Crystal  System  Functional  Remark  Result
2H-WSe2 (P63/mmc) with Sb on 1% of the Se sites (3.2×10²⁰ cm⁻³)  bulk layered crystal, periodic array of neutral dopants, at the undoped r2SCAN+rVV10 lattice, no spin-orbit coupling  LAK on r²SCAN+rVV10 geometries  the same calculation in HSE06 missed its lab check; the sampled k-points may miss some valleys  hole optical effective mass (undoped host, same hole concentration, jellium background) 0.828 m₀; bare plasma frequency ω$_{p}$ of the pristine host at equal hole density in a uniform neutralising background 0.733 eV
Sb-doped cubic SrTiO$_{3}$ (Pm-3m) with 6.25% of the Ti sites substituted (1.0×10²¹ cm⁻³)  periodic array of neutral dopants, at the undoped r2SCAN lattice, no spin-orbit coupling  LAK on r²SCAN geometries  the same calculation in HSE06 missed its lab check; forms that distort the whole host were lower  optical mass m$_{opt}$ of the unperturbed host bands filled to the same electron concentration 0.769 m₀; unscreened plasma frequency ħω_p (rigid-band model of the undoped host, same electron density) 1.37 eV
BAs (F-43m) with C on 3.12% of the As sites (1.1×10²¹ cm⁻³)  periodic array of neutral dopants, at the undoped r2SCAN lattice, no spin-orbit coupling  DFT (r2SCAN)  the same calculation in HSE06 missed its lab check  rigid-band optical mass of the undoped host at the same hole density 0.347 m₀; unscreened plasma frequency ħω_p (rigid-band model of the undoped host, same hole density) 2.13 eV
InAlP$_{2}$:Zn (P-4m2, 12.5% of In sites, [Zn] = 1.4×10²¹ cm⁻³)  ordered alloy, periodic array of neutral dopants, at the undoped r2SCAN lattice, no spin-orbit coupling  TASK on r²SCAN geometries  the same calculation in HSE06 missed its lab check  hole optical effective mass (undoped host, same hole concentration, jellium background) 0.684 m₀; bare plasma frequency ω$_{p}$ of the pristine host at equal hole density in a uniform neutralising background 1.66 eV